First-principles data

Crystal, System, Method, Remark, Reactive adsorption energy from the gas (negative if exothermic) [eV]
O3 adsorbed on bare zinc-blende ZnS(110), "coverage 0.82 per nm², reacted: split into 3 × O (on S and Zn), 2 O-O bonds opened", HSE06-D3//r2SCAN+rVV10, the same calculation in r2SCAN+rVV10 missed its lab check; other products may be lower, -6.81
HCOOH on clean GaN(10-10), "coverage 1.01 per nm², reacted: split into CHO2 (on Ga) and H (on N), 1 O-H bond opened", RPBE-D3//r2SCAN+rVV10, not checked against measurements; other products may be lower, -2.76
"Si0.5Ge0.5(100) with OH on each dimer's Si and H on its Ge, on alternate sides of the row, with adsorbed SiHCl3", "coverage 0.82 per nm², reacted: split into SiOHCl3 (with OH from the surface, unbound) and H (on Si), 1 Si-H bond opened", r2SCAN+rVV10, not checked against measurements; one random arrangement of the alloy; other products may be lower, -1.00
"SiMe3Cl adsorbed on bare WC(0001), ending in W", "coverage 1.14 per nm², reacted: split into SiC3H9 (on W) and Cl (on W), 1 Si-Cl bond opened", rev-vdW-DF2, the same calculation in r2SCAN+rVV10 missed its lab check; other products may be lower, -2.21